formula  symmetry  method  volume per atom [Å3/atom]
Li1 Sc2 Tc1  P4/mmm  GGA-PBEsol  20
As2 K5 Pd2  Cmcm  r2SCAN+rVV10  29
Br9 O1 P1  P63  r2SCAN+D4  34
LaBi2O4Cl  R-3m  r²SCAN  18